Computed values

[PBEsol ΔSCF on HSE06 geometries] Al2O3 on GaN(0001), N atom (bonded to 1 N at 1.26 Å and 2 Ga at 2.02 to 2.08 Å; 1.6 Å from the defect's centre; 5.7 Å into the GaN from the interface at the N face (000-1) of GaN) at a Ga vacancy (charge +3; 4.2 Å into the GaN from the interface at the N face (000-1) of GaN) in a stack (remark: atoms' shifts narrowly missed their lab check; one small model of the interface; the glass has partly ordered; atoms move off their sites): core-hole screening contribution to the N 1s shift with respect to the same atom in the absence of the defect = -0.23 eV
[PBEsol on r2SCAN+rVV10 geometries] freestanding (100)-oriented Hf0.5Zr0.5O2 thin film 6 cation layers thick, cut from the ferroelectric orthorhombic Pca2_1 phase, polar axis c, Hf and Zr in alternate planes, 1×2 cell, bare, doped with 1 N for O and 1 F for O per 51 Å² cell, dopants in the outermost cation layer at the face with the lower vacuum level before doping (remark: the same calculation in r2SCAN+rVV10 missed its lab check; the doped film is only metastable; the doped film is only metastable with the dopants in the middle): dopant segregation energy ΔE_seg from the middle of the film (negative when favoured) = -0.831 eV per N
[rev-vdW-DF2] transition state for diffusion of O into the N-terminated ε-TaN(10-11) surface, 1.2 oxygen atoms nm⁻², on the path linking the energetically preferred surface and subsurface (to 2.15 Å depth) positions: lower transverse-mode frequency of oxygen in the rigid-lattice approximation = 655 cm⁻¹, O vibrational frequency (higher of two transverse modes, frozen lattice) = 802 cm⁻¹
[HSE06 ΔSCF on r2SCAN geometries] non-crystalline In–Ga–Zn oxide with [In]:[Ga]:[Zn] = 5:1:6, Ga atom (neighbours O at 1.82, 1.88, 1.90, 2.02 and 2.16 Å; nearest metal Zn at 2.91 Å), pristine, quenched model 6 (remark: not checked against measurements; a learned potential made the glass): Ga 2p chemical shift in binding energy, referenced to the average of all Ga sites in the defect-free film = -0.01 eV
[GGA-PBEsol] adsorbed Mo monomer on compressively strained Pt(111) (1.5%, biaxial) (remark: the same calculation in r2SCAN+rVV10 missed its lab check on metal adatoms): adatom adsorption energy E_ads (gas-phase atom as zero, negative if bound) = -5.131 eV
[DFT-LDA] tetragonal (P42/nmc) ZrO2 with Tb on 18.8% of the cation sites and compensating vacancies on 4.69% of the O sites, stress-free, one quasi-random Zr26Tb6O61 cell (remark: not checked against measurements; the tetragonal cell is distorted, and is tetragonal only on average; nearer to cubic than to tetragonal): ⟨ε_∞⟩ = 5.34
[r²SCAN] amorphous In-Zn oxide (In:Zn = 5:1), O atom (bonded to 3 In; 3.68 Å from the defect) at an O vacancy with one H 3.4 Å away (charge -1; as H on metal; the missing O was bonded to 3 In and 1 Zn; the metals nearest to the vacant site are In at 1.7 Å, In at 2.0 Å, In at 2.4 Å, In at 2.5 Å and Zn at 3.7 Å) (remark: such values missed their lab check; a learned potential made the glass; the structure isn't a minimum in HSE06; it may ionize in a larger cell; metals trap two of the electrons, and in HSE06 such forms are almost never as stable as charge +1): electric quadrupole coupling constant C_Q of the O-17 nucleus = 5.24 MHz, electric-field-gradient (EFG) asymmetry η = 0.16
[LAK on r2SCAN geometries] amorphous ternary oxide containing indium and zinc in a mole ratio of 1 to 1, O atom (bonded to 3 In and 1 Zn; 3.65 Å from the defect) at an O vacancy holding one H (charge +1; as H on metal; the missing O was bonded to 1 In and 3 Zn; nearest metals Zn at 2.0 Å, In at 2.2 Å, Zn at 2.3 Å, In at 3.0 Å and Zn at 3.1 Å) (remark: such values missed their lab check; a learned potential made the glass; includes a lasting rearrangement of the glass): electric quadrupole coupling constant C_Q of the O-17 nucleus = 2.34 MHz
[r²SCAN] O2Sn in P42/mnm, rutile-type, (010)[001] shear, all other stress components relaxed: energy increase ΔE relative to the unsheared crystal at 42% shear strain = 496.4 meV per atom, energy increase ΔE relative to the unsheared crystal at 43.8% shear strain = 529.7 meV per atom, energy increase ΔE relative to the unsheared crystal at 45.5% shear strain = 562.4 meV per atom, energy increase ΔE relative to the unsheared crystal at 47.2% shear strain = 596.1 meV per atom, energy increase ΔE relative to the unsheared crystal at 49% shear strain = 630.6 meV per atom
[r2SCAN+rVV10] wurtzite ZnO alloyed with Mn at 25% of the cation sites, fully relaxed, single Zn36Mn12O48 SQS (remark: an electronic state is unsure): Zn effective coordination number = 4.0, mean bond length of zinc atoms = 1.970 angstrom, Mn effective coordination number = 4.0, mean bond length of manganese atoms = 2.037 angstrom, O effective coordination number = 4.0, mean bond length of oxygen atoms = 1.985 angstrom
[r2SCAN molecular dynamics] SiO2 α-quartz (0001) with 9.7 Q2 silanols per nm², subsequently modified by adding 1.4 HF per nm², recoil ejection of H2O from the surface, E_recoil = 0.7655 eV applied to H2O as a whole along the outward surface normal, no covalent bond to the surface, H outermost, 1.44 nm² surface cell, 0 K, one trajectory (remark: may be off, as the trajectory didn't conserve energy well): instantaneous restoring force experienced by the H2O moiety at time 19.3 fs = 0.33 eV/Å, instantaneous restoring force experienced by the H2O moiety at time 38.8 fs = 0.32 eV/Å, instantaneous restoring force experienced by the H2O moiety at time 62.8 fs = 0.23 eV/Å, instantaneous restoring force experienced by the H2O moiety at time 91.3 fs = 0.12 eV/Å
[r²SCAN] amorphous In-Ga-Zn oxide (In:Ga:Zn = 1:4:1), Ga atom (bonded to 5 O; to 6 O without the defect; 1.99 Å from the defect) at an O vacancy (charge 0; the missing O was bonded to 1 In and 3 Ga; nearest metals Ga at 1.5 Å, Ga at 2.0 Å, Ga at 2.4 Å, In at 2.5 Å and Ga at 3.2 Å) (remark: not checked against measurements; a learned potential made the glass; with the core hole its sign may differ): initial-state contribution to the Ga 1s binding energy shift from the average over Ga atoms in the defect-free film = -0.24 eV, initial-state chemical shift of the Ga 1s XPS binding energy from the same atom's defect-free value = 0.30 eV
[r2SCAN-D4//ωB97X-D3(BJ)] intermediate of the gas-phase ligand exchange Ir(cod)Cp + AlH3 → IrH(cod) + AlH2Cp, singlet, with both the old and the new bonds; cod: 1,5-cyclooctadiene (remark: not checked against measurements): H_rel (298 K, separated reactants as zero) = -89.9 kJ mol⁻¹
[transition-state theory with Eckart tunneling on ωB97M-V//ωB97X-D3(BJ)] gas-phase formation of SiH3Br and AlH2Br from SiH2Br2 and AlH3 via ligand exchange (remark: not checked against measurements; overstated, as the saddle lies below the reactants): log10 of the fraction of collisions leading to reaction at 100 °C (high-pressure limit) = -4.7, log10 of the fraction of collisions leading to reaction at 200 °C (high-pressure limit) = -4.6, log10 of the fraction of collisions leading to reaction at 300 °C (high-pressure limit) = -4.5, log10 of the fraction of collisions leading to reaction at 400 °C (high-pressure limit) = -4.4
[harmonic transition-state theory on rev-vdW-DF2] the reaction Mo(CH2CHCH2)Cp(CO)2* → Mo(CH2CHCH)Cp(CO)2* + H* on Mo(110) precovered with 4.6 O per nm², 1.75 nm² cell (remark: this method missed its lab check on clean surfaces' barriers; may be too fast, as any rise to the separated fragments isn't counted): log10 of the forward rate coefficient in s⁻¹ at 200 °C = 9.4, log10 of the forward rate coefficient in s⁻¹ at 300 °C = 10.1, log10 of the forward rate coefficient in s⁻¹ at 400 °C = 10.6
[HSE06 on r2SCAN geometries] GaP in F-43m, lattice Ga atom given an initial recoil energy, single 27.1 eV recoil along [-1 0.15 0.55] in a 144-atom cell at 0 K, 4-fold P coordination, launched 46° from the vector to a bonded neighbour, initial line of flight passing 1.1 Å from the P atom 4.4 Å ahead (remark: not checked against measurements): highest potential energy of any trajectory frame, referenced to the ideal crystal = 19.44 eV
[r2SCAN-D4/SMD//B3LYP-D4 with no outer waters] ligand exchange reaction [Hf(C2H3O2)(OH)(H2O)4]²⁺ + C2H4O2 → [Hf(C2H3O2)2(H2O)4]²⁺ + H2O in water, ligand, in any protonation state: acetate (remark: not checked against measurements, and ωB97M-V/SMD's mean absolute error on binding constants is 9.3 log units): log10(K_eq) at T = 25 °C = 1.9
[transition-state theory with Eckart tunneling on ωB97M-V//ωB97X-D3(BJ)] the gas-phase insertion SiH(CH3)3 + SiHCl → CH3SiH(CH3)SiHClCH3 (remark: this method missed its lab check on rates; may be far slower at low pressure): log10 of the fraction of collisions leading to reaction at 100 °C (high-pressure limit) = -16.1, log10 of the fraction of collisions leading to reaction at 200 °C (high-pressure limit) = -13.9, log10 of the fraction of collisions leading to reaction at 300 °C (high-pressure limit) = -12.5, log10 of the fraction of collisions leading to reaction at 400 °C (high-pressure limit) = -11.4
[LC-ωPBE-D3(BJ)/SMD//B3LYP-D4] wet-etch step in which HF in water breaks the Si-O bond of the SiO2 cluster model Si(OH)F2-OSiH3, 6 additional explicit water molecules, 1 M etchant, associative mechanism (remark: this method missed its lab check): overall free-energy barrier ΔG‡ (25 °C, largest climb from the reactants or any earlier minimum) = 46.6 kJ mol⁻¹, log10 of the per-bond transition state theory rate in s⁻¹ at 25 °C in 1 M etchant = 4.6
[r2SCAN on HSE06 geometries] monoclinic HfO2 in P21/c, Ta on Hf's site next to interstitial N, charge -3, spin 1/2, about C1 symmetry, nucleus: Hf with 7 O at 2.06 to 2.20 Å, 3.38 Å from the atom with the most spin (remark: hardly checked against measurements for such a metal; the isotropic part lacks core polarization): Hf-177 isotropic HFCC = 8.39 MHz, ¹⁷⁷Hf anisotropic hyperfine parameter b (A∥ = a + 2b) = 0.50 MHz
[HSE] α-Al2O3, Ge–Mg defect pair (Ge_Al–Mg_Al), charge -1, spin 1/2, about C3 symmetry, nucleus: Al with 6 O at 1.84 to 1.99 Å, 3.5 Å from the atom with the most spin, mean of 3 alike (remark: this charge is never the stable one): quadrupole coupling constant C_Q(²⁷Al) = 2.28 MHz, EFG asymmetry (V_xx − V_yy)/V_zz = 0.32, spin density integrated over the atom's Voronoi cell = 0.002 electrons, s-orbital spin population in the atom's PAW sphere = 0.001 electrons, l = 1 component of the spin population in the atom's PAW sphere = 0.001 electrons, atomic d spin population ρ_d (PAW sphere) = 0.001 electrons
[r²SCAN] added K atom in a-Si:H (H content 10 at.%), in charge state +1, mean value across supercells (remark: a learned potential made the glass; a saddle is unconfirmed): deformation energy of the glass at the diffusion transition state = 2.02 eV
[ωB97X-D3(BJ)] gas-phase intermediate on the protolysis route from W(NH2)3Cl2 + NH3 to W(NH2)4Cl + HCl, doublet, whose only reacting bonds are the old H-N and the new W-N, off the path: W-Cl internuclear distance for the bond broken in going from reactants to products = 3.70 angstrom, bond order (Mayer) of the W–Cl bond broken on going from reactants to products = 0.14, H-N internuclear distance for the bond broken in going from reactants to products = 1.05 angstrom, bond order (Mayer) of the H–N bond broken on going from reactants to products = 0.88, distance between the W and N atoms that become bonded in the reaction = 2.26 angstrom, Mayer bond order for the tungsten–nitrogen bond established in the course of the reaction = 0.49
[r2SCAN+rVV10] shorted capacitor of monoclinic (P21/c) ZrO2 (001) between O-ended IrO2(100) electrodes, 8 cation planes thick, clamped to the polar phase's lattice, twofold axis a along the polar phase's long axis, rutile IrO2 strained to fit the film, single domain, at the wider of its two interfaces (remark: not checked against measurements; an electrode reconstructed; the film reconstructed here): distance between the film's outermost cation plane and the first electrode plane = 1.79 angstrom, first-layer buckling of the electrode = 0.47 angstrom, QTAIM charge per unit area on the closer half of the electrode = -1.23 e/nm², average atoms-in-molecules (AIM) charge q(O) of the film's outermost oxygen = -1.16 e, Δz_max of the film's O beyond its outermost cations = 1.17 angstrom
[r2SCAN on HSE06 geometries] O4SiZr in I41/amd, Zr-site vacancy (V_Zr), charge -1, spin 1/2, about C1 symmetry, nucleus: Si with 4 O at 1.58 to 1.66 Å, 3.25 Å from the atom with the most spin (remark: this charge is never the stable one; the state is in doubt): spin density integrated over the atom's Voronoi cell = -0.001 electrons
[r²SCAN] non-crystalline In–Ga–Zn oxide with [In]:[Ga]:[Zn] = 1:3:6, Zn atom (bonded to 4 O; 3.60 Å from the defect) at an O vacancy holding two H (charge 0; as two H on metals; the missing O was bonded to 4 Zn; nearest metals Zn at 1.8 Å, Zn at 2.1 Å, Zn at 2.4 Å, Zn at 2.8 Å and Ga at 3.4 Å) (remark: such values missed their lab check; a learned potential made the glass): QCC C_Q for Zn-67 = 26.0 MHz, electric-field-gradient (EFG) asymmetry η = 0.87
[PW6B95-D3(BJ)//ωB97X-D3(BJ)] encounter complex of YCl3 and (CH3)2NNH2 in the gas-phase protolysis yielding Y(CH3N(CH3)NH)Cl2 and HCl, multiplicity = 1 (remark: not checked against measurements): H_rel (298 K, separated reactants as zero) = -171.3 kJ mol⁻¹
[LAK on r2SCAN geometries] low-density a-InGaZnO4 (ρ = 4.75 g/cm³), Ga atom (bonded to 5 O; 3.08 Å from the defect) at an O vacancy with one H 3.0 Å away (charge -1; as H on metal; the missing O was bonded to 2 In and 1 Zn; the metals nearest to the vacant site are In at 1.4 Å, In at 2.4 Å, Zn at 2.6 Å, Ga at 3.1 Å and In at 3.7 Å) (remark: such values missed their lab check; a learned potential made the glass; metals trap two of the electrons, and in HSE06 such forms are almost never as stable as charge +1): ⁷¹Ga QCC (C_Q) = -17.0 MHz
[PBE0-D3(BJ)/SMD//B3LYP-D4] the aqueous cleavage of the Si-O bond of Si(OH)3-OTi(OH)3 (a cluster model of a silicate of Ti) by HF with H3O⁺, 3 further explicit waters, etchant at 1 mol/L, its parts already together, associative path (remark: this method missed its lab check; the change with temperature is unreliable; the metal has fewer neighbors than in many solids, so may react far more easily than its film; the metal may hold too few waters; forms with a further bridge, which can be much lower, were left out): log10(k_Eyring/s⁻¹) per bond at 80 °C with 1 mol/L pre-associated etchant = 7.4
[r2SCAN-D4//ωB97X-D3(BJ)] gas-phase ligand exchange MoCp2Cl2 + AlH3 → MoHCpCl2 + AlH2Cp (remark: not checked against measurements; a lower saddle may exist): relative enthalpy of the triplet transition state for step 2 of 2 at 298 K (separated reactants = 0) = -22.9 kJ mol⁻¹
[optB88-vdW//rev-vdW-DF2] CHCHCCHC on Al/Cu-terminated η2-CuAl(001) (axis setting b < c < a) (remark: the same calculation in rev-vdW-DF2 missed its lab check): energy of formation from CH4(g) and H2(g) = 6.78 eV
[PBE0-D3(BJ)//ωB97X-D3(BJ)] the gas-phase silylation Ir(EtCp)(CO)2 + SiH4 → Ir(SiH3)(CO)2 + EtCpH, EtCpH: 1-ethylcyclopentadiene (remark: not checked against measurements): ΔH of reaction at 298 K = 142.9 kJ mol⁻¹